DFT results

amorphous SiO2 with 4.1 OH per nm², reaction O-[C3H9Si]* + MoOF4 → O-MoOF3* + [C3H9Si]F at a full inhibitor layer of (dimethylamino)trimethylsilane (bound by SiMe3(NMe2) + H* → SiC3H9* + C2H7N; 2.8 per nm²), 1.45 nm² cell by optB88-vdW//r2SCAN+rVV10 (remark: not checked against measurements; one patch of a glass that a learned potential made; the slab has a lower form) -> ΔE_rxn (separated reactants → adsorbed products) -0.86 eV
reaction Mo(CH2CHCH2)Cp(CO)2* → Mo(CH2CHCH2)(CO)2* + (Cp)* on Mo(110) by optB88-vdW//rev-vdW-DF2 (remark: this method puts whole depositions too far uphill) -> ΔE_rxn (species adsorbed separately) -0.49 eV
the reaction RuHCl3* + H* → RuCl3* + H2* on Ru(0001) by RPBE//rev-vdW-DF2 (remark: this method puts whole depositions too far uphill) -> ΔE_rxn (species adsorbed separately) 0.82 eV
elementary step TaH* + H* → Ta* + H2* on TaSi2(10-12) with Si termination by optB88-vdW//rev-vdW-DF2 (remark: this method puts whole depositions too far uphill; the surface itself rearranges) -> ΔE_rxn (species adsorbed separately) 0.88 eV
decomposition step of surface-bound cyclic CH2CH2CH2CH2CH2CH2 to cyclic CH2CH2CH2CH2CH2CH plus adsorbed H on W(110) by optB88-vdW//rev-vdW-DF2 (remark: not checked against measurements) -> ΔE_rxn (species adsorbed separately) -0.27 eV
amorphous Al2O3 with 7.2 OH per nm², reaction [C4H12NSi]* + Ru(tmm)(CO)3 → [C4H12NSi]Ru(tmm)(CO)2* + CO (Ru(tmm)(CO)3 = tricarbonyl(trimethylenemethane)ruthenium) at a full inhibitor layer of bis(dimethylamino)dimethylsilane (bound by SiMe2(NMe2)2 + H* → SiC4H12N* + C2H7N; 1.8 per nm²), 1.11 nm² cell by HSE06-D3(BJ)//r2SCAN+rVV10 (remark: not checked against measurements; one patch of a glass that a learned potential made; the slab has a lower form) -> ΔE_rxn (separated reactants → adsorbed products) 0.95 eV, reaction energy between isolated reactants and isolated products 0.95 eV
decomposition RhF* → Rh* + F* on the Si-terminated RhSi(011) slab (MnP prototype, axes b < a < c) by rev-vdW-DF2 (remark: this method puts whole depositions too far uphill; a bond is so stretched that an adsorbate may be little more than its pieces) -> ΔE_rxn (species adsorbed separately) -0.84 eV
reaction Rh(EtCp)* + O* → Rh(cyclo[C(CHCH3)CHCHCHCH])* + OH* on Rh(211) by RPBE//rev-vdW-DF2 (remark: this method puts whole depositions too far uphill) -> ΔE_rxn (species adsorbed separately) -0.27 eV
reaction Ir(EtCp)(CO)2* + H* → Ir(CO)2* + EtCpH* on Ir(111), EtCpH: 1-ethylcyclopentadiene by r2SCAN+rVV10//rev-vdW-DF2 (remark: this method puts whole depositions too far uphill) -> ΔE_rxn (species adsorbed separately) 0.25 eV
*HCO → *CH + *O on the Al/Co-terminated CoAl(110) facet by optB88-vdW//rev-vdW-DF2 (remark: not checked against measurements) -> ΔE_rxn (species adsorbed separately) -0.81 eV
OSG network (SiCOH) of composition Si22C22O33H66 with as many CH3 groups as silicon atoms, reaction Si-O + HBr → Si-Br + H-O of one molecule with one Si-O bond, at one 1.64 Å bond picked for a low transition state, with the attacked Si bonded to O at 1.61, O at 1.64, O at 1.64 and C at 1.84 Å, and the leaving O to 2 Si at an angle of 127° to the bond by r2SCAN on r2SCAN+rVV10 geometries (remark: the same calculation in r2SCAN+rVV10 missed its lab check on reaction energies; the glass is a bond-switching model) -> ΔE_rxn (vs. free molecule + empty glass, negative = favourable) 0.48 eV
formation of Al(N(CH3)2)I* and N(CH3)2* from Al(N(CH3)2)2I* on the Al-terminated (110) facet of γ-phase TiAl by optB88-vdW//rev-vdW-DF2 (remark: this method puts whole depositions too far uphill) -> ΔE_rxn (species adsorbed separately) 0.08 eV